Calculated properties

At the r2SCAN with HSE06 band edges level, a Hf_{i} center in Hf2ON2 (space group No. 139) (remark: further charges may be stable) shows an emission bandwidth at room temperature for electron capture by a center of charge +3 of 0.45 eV.